HfSnGe2O8 in Imm2, no. 44
functional: MACE-MPA-0 (machine-learned potential)
volume: 11.2 Å³ per atom

Ba4SeSTe2 in Pmm2
functional: DFT-r2SCAN
volume: 39.4 Å³ per atom

AgGaSO in I212121, no. 24
functional: DFT-HSE06
volume: 17.5 Å³ per atom

Lu3ScNb4Si4 in I4mm, no. 107
functional: DFT-PBEsol
volume: 18.9 Å³ per atom